Simulation summary

Crystal; Symmetry; System; Method; Remark; Result
ZrN; P-62m; -; DFT (LDA); -; DOS within ~0.2 eV of EF 0.666 states/eV per atom
BiZnCu; Cmcm; -; DFT (r2SCAN); -; DOS within ~0.2 eV of EF 0.260 states/eV per atom
PdMg2; I4/mmm; -; hybrid DFT (HSE06); -; "DOS within ~0.2 eV of EF 0.301 states/eV per atom; Fermi velocity averaged over the Fermi surface 10.23 10⁵ m/s"
LiAgSrGe2; I-4m2; -; hybrid DFT (HSE06); -; DOS within ~0.2 eV of EF 0.290 states/eV per atom
Sn2AlMgBa; I-4m2; +2.25% shear strain between [001] and [100]; TASK; -; DOS within ~0.2 eV of EF 0.346 states/eV per atom
HfTiGeSi3; C2; -; DFT-PBEsol; -; "DOS within ~0.2 eV of EF 0.336 states/eV per atom; Hill-averaged shear modulus GH 103.5 GPa; modulus of elasticity (Hill average) 249.9 GPa; orientationally averaged unscreened plasma frequency 5.323 eV; directionally averaged resistivity–mean free path product 12.54 10⁻¹⁶ Ω m²; ν_VRH 0.207"
GaLa2Ge; Fm-3m; -; MS2; -; "DOS within ~0.2 eV of EF 0.739 states/eV per atom; Fermi velocity averaged over the Fermi surface 4.274 10⁵ m/s"
Nb; Fddd; +1.5% biaxial strain in the (010) plane, other dimensions held; hybrid DFT (HSE06); -; "DOS within ~0.2 eV of EF 0.927 states/eV per atom; Fermi velocity averaged over the Fermi surface 6.194 10⁵ m/s; strain energy per atom 10.18 meV/atom; average in-plane stress (tensile positive) 5.623 GPa"
Ga2PSb; P3m1; -; DFT-PBEsol; -; DOS within ~0.2 eV of EF 0.054 states/eV per atom
Y5SbP4; Immm; +6.75% shear strain between [010] and [001]; r2SCAN+rVV10+SOC; -; DOS within ~0.2 eV of EF 0.106 states/eV per atom
SnGa2ZnSr; Imm2; -; DFT-PBEsol; -; "DOS within ~0.2 eV of EF 0.202 states/eV per atom; Hill-averaged shear modulus GH 22.05 GPa; modulus of elasticity (Hill average) 58.18 GPa; orientationally averaged unscreened plasma frequency 4.042 eV; directionally averaged resistivity–mean free path product 25.40 10⁻¹⁶ Ω m²; ν_VRH 0.319"
SnHgYb; P6_3mc; +2% biaxial strain in the (0001) plane, other dimensions held; optB86b-vdW; doubtful; DOS within ~0.2 eV of EF 0.204 states/eV per atom